According to MACE-MPA-0 (machine-learned potential), NbTa2MoC4 (space group Cmm2) has a lowest optical-branch frequency at the BZ center (negative for an imaginary mode) of 106.3 cm-1.
At the GFN1-xTB (tight binding) level, Ga2PAs (space group P3m1) (on the lattice of In2PAs) shows a lowest optical-branch frequency at the BZ center (negative for an imaginary mode) of 66.04 cm-1.
According to PET-MAD-S 1.6 (machine-learned potential), Cu2HgTiTe4 (space group I-42m) has a lowest optical-branch frequency at the BZ center (negative for an imaginary mode) of 35.92 cm-1.
According to Stillinger-Weber (force field), Cd2Zn2S3Se (space group P3m1) has a lowest optical-branch frequency at the BZ center (negative for an imaginary mode) of 63.05 cm-1.
According to DFT-PBE, Ca2CuBiO4 (space group P4/mmm) has a lowest optical-branch frequency at the BZ center (negative for an imaginary mode) of -187.6 cm-1.
At the PET-OMAD-S (machine-learned potential) level, AgCdC12 (space group P6/mmm) shows a lowest optical-branch frequency at the BZ center (negative for an imaginary mode) of -41.17 cm-1.
According to vdW-DF2, Li2PdIn (space group F-43m) (on the lattice of Li2PdAl) has a lowest optical-branch frequency at the BZ center (negative for an imaginary mode) of 161.2 cm-1.
At the DFT-PBE level, Sc5AlN6 (space group P31m) shows a lowest optical-branch frequency at the BZ center (negative for an imaginary mode) of 208.6 cm-1.
According to PET-OMat-S (machine-learned potential), InBSb2 (space group R3m) has a lowest optical-branch frequency at the BZ center (negative for an imaginary mode) of 36.04 cm-1.
According to MACE-MPA-0 (machine-learned potential), MnNiF4 (space group Cmmm) has a lowest optical-branch frequency at the BZ center (negative for an imaginary mode) of 83.86 cm-1.
According to DFT-PBE, cubic antiperovskite Ni3ZnN (on the lattice of Mn3ZnN) has a lowest optical-branch frequency at the BZ center (negative for an imaginary mode) of 140.7 cm-1.
At the CHGNet 0.3.0 (machine-learned potential) level, InGaMgO4 (space group R3m) shows a lowest optical-branch frequency at the BZ center (negative for an imaginary mode) of 88.47 cm-1.